MgCd2Hg3S6 (space group P3m1) by DFT-PBEsol => direction-averaged hole mass m_h (harmonic mean) 0.190 m_0
fluorite-type barium chloride by DFT-PBEsol => direction-averaged hole mass m_h (harmonic mean) 1.126 m_0
gamma-copper iodide, -2.25% biaxial strain in the (111) plane by DFT (LDA) => direction-averaged hole mass m_h (harmonic mean) 0.370 m_0; vs measured: unstrained CuI (F-43m): hole mass 1.4 m_e (from emission band temperature shift, exciton-electron collision emission)
MgCd2ZnS4 (space group No. 8) by optB88-vdW => direction-averaged hole mass m_h (harmonic mean) 0.418 m_0
Y2HfGeO7 (space group No. 8) by r2SCAN+rVV10 (remark: doubtful) => direction-averaged hole mass m_h (harmonic mean) 5.457 m_0
tungsten disulfide, free-standing 2D crystal, +1% biaxial strain in its plane by GLLB-SC (remark: doubtful) => direction-averaged hole mass m_h (harmonic mean) 0.390 m_0
GaAl2As3 (space group No. 44), -1.2% uniaxial strain along [100] by optB88-vdW => direction-averaged hole mass m_h (harmonic mean) 0.188 m_0
YSc3O6 (space group No. 146) by DFT-PBE => direction-averaged hole mass m_h (harmonic mean) 1.118 m_0